First-principles data

RbMnRuCl6 (space group P312)
functional: hybrid DFT (HSE06)
sizes of the largest moments within atomic spheres (Mn): 4.48 μB
sizes of the largest moments within atomic spheres (Ru): 0.75 μB

F₆MnRe (space group R3̄)
functional: hybrid DFT (HSE06)
sizes of the largest moments within atomic spheres (Mn): 4.28 μB
sizes of the largest moments within atomic spheres (Re): 1.51 μB

CrMg₂O₈Ta₂ (space group P1̄)
functional: hybrid DFT (HSE06)
sizes of the largest moments within atomic spheres (Cr): 3.09 μB

Br₆MnTl₂Zn (space group I4)
functional: hybrid DFT (HSE06)
sizes of the largest moments within atomic spheres (Mn): 4.47 μB

BaCrGd₂O₅ (space group Immm)
functional: hybrid DFT (HSE06)
sizes of the largest moments within atomic spheres (Gd): 6.93 μB
sizes of the largest moments within atomic spheres (Cr): 2.30 μB

Ag₃F₇Tl (space group Cm)
functional: hybrid DFT (HSE06)
sizes of the largest moments within atomic spheres (Ag): 0.32 μB
sizes of the largest moments within atomic spheres (F): 0.13 μB

monoclinic O₂W
functional: hybrid DFT (HSE06)
sizes of the largest moments within atomic spheres (W): 0.42 μB

BaMg4Mn6O15 (space group Im-3m)
functional: hybrid DFT (HSE06)
sizes of the largest moments within atomic spheres (Mn): 3.21 μB

C₂Ce₅Cl₉ (space group P1̄)
functional: hybrid DFT (HSE06)
sizes of the largest moments within atomic spheres (Ce): 0.96 μB

AsMnO₈Y₂ (space group I4̄m2)
functional: hybrid DFT (HSE06)
sizes of the largest moments within atomic spheres (Mn): 1.55 μB

Ag₂Cl₈NiRb₃ (space group P3̄m1)
functional: hybrid DFT (HSE06)
sizes of the largest moments within atomic spheres (Ni): 1.52 μB
sizes of the largest moments within atomic spheres (Ag): 0.11 μB

F₂MnTe (space group R3̄m)
functional: hybrid DFT (HSE06)
sizes of the largest moments within atomic spheres (Mn): 4.27 μB

Br₄CoLiNa (space group I4̄)
functional: hybrid DFT (HSE06)
sizes of the largest moments within atomic spheres (Co): 2.63 μB

Fr₃O₄Os (space group I4/mmm)
functional: hybrid DFT (HSE06)
sizes of the largest moments within atomic spheres (Os): 0.35 μB
sizes of the largest moments within atomic spheres (O): 0.21 μB

BaSe₄Yb₂ (space group Pnma)
functional: hybrid DFT (HSE06)
sizes of the largest moments within atomic spheres (Yb): 0.96 μB

CuF₂N₂ (space group C2/m)
functional: hybrid DFT (HSE06)
sizes of the largest moments within atomic spheres (Cu): 0.82 μB